Computed values

- PbCr (space group No. 4): r²SCAN density 9.548 g/cm³, mean distance to the nearest neighbour 2.896 Å, lattice constant a 5.664 Å, lattice constant b 5.607 Å, lattice constant c 5.678 Å, β of the conventional cell 90.00 °
- Pb5SSeTe3 (space group No. 160): r²SCAN density 6.087 g/cm³, mean distance to the nearest neighbour 2.940 Å, lattice constant a 4.319 Å, lattice constant c 77.48 Å, mean distance from the Pb site to its 4 nearest neighbours 3.110 Å
- PbNa2I4 (space group No. 74), Imma ordering, 46% unlike pairs: HSE density 4.542 g/cm³, mean distance to the nearest neighbour 3.196 Å, lattice constant a 9.349 Å, lattice constant b 9.386 Å, lattice constant c 12.68 Å
- Sc4RhAg3 (space group P4/mmm): r²SCAN density 6.614 g/cm³, mean distance to the nearest neighbour 2.892 Å, lattice constant a 3.329 Å, lattice constant c 13.73 Å, mean distance from the Rh site to its 8 nearest neighbours 2.819 Å
- CoRu8 (space group No. 139): r²SCAN density 11.52 g/cm³, mean distance to the nearest neighbour 2.621 Å, lattice constant a 9.557 Å, lattice constant c 2.739 Å, mean distance from the Ru site to its 8 nearest neighbours 2.640 Å
- RuIrMnTi (space group No. 131): r²SCAN density 11.63 g/cm³, mean distance to the nearest neighbour 2.639 Å
- Ga4ZnNi3Sr2 (space group No. 115): GGA-PBEsol density 6.498 g/cm³, mean distance to the nearest neighbour 2.604 Å, lattice constant a 4.237 Å, lattice constant c 9.904 Å, mean distance from the Ni site to its first shell of neighbours 2.453 Å
- Cu4P3S4 (space group No. 2): r²SCAN density 3.939 g/cm³, mean distance to the nearest neighbour 2.147 Å, lattice constant a 6.336 Å, lattice constant b 6.855 Å, lattice constant c 10.20 Å, mean distance from the S site to its first shell of neighbours 2.293 Å
- Pb2Cu2Dy (space group No. 139): GGA-PBEsol density 10.64 g/cm³, mean distance to the nearest neighbour 2.769 Å, lattice constant a 4.362 Å, lattice constant c 11.54 Å, mean distance from the Pb site to its 5 nearest neighbours 2.669 Å
- Ag2AuSb4 (space group No. 12): GGA-PBEsol density 9.066 g/cm³, mean distance to the nearest neighbour 2.847 Å, lattice constant a 13.19 Å, lattice constant b 4.409 Å, lattice constant c 6.108 Å, β of the conventional cell 111.8 °
- Ti10Mn8FeMo (space group I4/mmm): GGA-PBEsol density 6.871 g/cm³, mean distance to the nearest neighbour 2.550 Å, lattice constant a 4.177 Å, lattice constant c 29.64 Å, mean distance from the Mo site to its 8 nearest neighbours 2.607 Å
- AgCsGeF6 (space group No. 149): GGA-PBEsol density 4.000 g/cm³, mean distance to the nearest neighbour 2.018 Å, lattice constant a 5.877 Å, lattice constant c 5.932 Å, mean distance from the Ag site to its 6 nearest neighbours 2.439 Å